DFT results

Within r2SCAN+rVV10, the band of the Si-O stretch of OH bonded to Si (mixed with the bend of OH bonded to Si; motion of the slab's own bonds; 5 modes per cell) at the reacting site before the step O-H* + Hf(OMe)4 → O-Hf(OMe)3* + MeOH on hydroxylated α-cristobalite SiO2(101) (single silanols, 4.9 OH/nm²) (simulation cell of 1.6 nm²) is found to have an average length of the stretching bonds of 1.630 Å, a longitudinal interatomic force constant (Cartesian IFC) of the bond of 26.3 eV/Å² and a proportion of the band due to the named motion of 51 %.

Within r2SCAN+rVV10, the band of the antisymmetric Hf-Cl stretch of Cl bonded to Hf (2 modes per cell) at the reacting site after the step Si-H* + HfCl4 → Si-HfCl3* + HCl on Si(111):H with one H on every atop site (simulation cell of 1.2 nm²) (remark: the product may have lower forms) is found to have an average length of the stretching bonds of 2.298 Å and a longitudinal interatomic force constant (Cartesian IFC) of the bond of 16.4 eV/Å².